Simulation summary

vdW-DF-C09 predicts that Ga$_{3}$Al$_{3}$Rh$_{4}$Ir$_{2}$ (Pmmm, No. 47) (+2.4% uniaxial strain along [100]) (remark: doubtful: the average over energy may be far from the value at the Fermi level itself, and can even change the other way) has an electronic DOS in a window of about ±0.4 eV centered on the Fermi energy of 0.343 states/eV per atom. HSE06+D3(BJ) predicts that PO$_{2}$ (Im$\bar{3}$, No. 204) has a calculated smallest direct gap of 4.977 eV and a median ħω of optical transitions of 9.936 eV. PET-MAD-S 1.6 (machine-learned potential) predicts that Ag2CdSiS3Te (Cm) (+1.6% biaxial strain in the (001) plane) has a strain-induced change in total energy of 1.934 meV atom⁻¹ and an average in-plane stress (σ$_{xx}$ + σ$_{yy}$)/2 (tensile > 0) of 0.809 GPa. HISS gives Nb$_{2}$PtS$_{4}$Se$_{2}$ (C2/m, No. 12) (+2.4% biaxial strain in the (010) plane) a calculated band-gap energy of 0.00 eV. mBJ gives In$_{2}$Sr$_{2}$O$_{2}$S$_{3}$ (C2/m, No. 12) a calculated band-gap energy of 3.29 eV. TASK gives ullmannite-type BiIrS (-3.6% uniaxial strain along [001], other dimensions held) an average electron effective mass of 0.41 mₑ. r2SCAN predicts that NiMo$_{4}$Ru (P3m1, No. 156) (at 10 GPa) has an a-axis lattice constant of 2.692 Å, a lattice parameter c of 13.54 Å, a D$_{calc}$ of 10.62 g cm⁻³, a ⟨d$_{NN}$⟩ of 2.652 Å, a shortest Mo–X distance (X in the first shell) of 2.602 Å and a distance from molybdenum to the furthest atom in its first coordination sphere of 2.900 Å. AM05+SOC predicts that InKCs$_{2}$F$_{6}$ (Fm$\bar{3}$m, No. 225) (on the lattice of Cs2KNiF6) has a calculated smallest direct gap of 6.374 eV.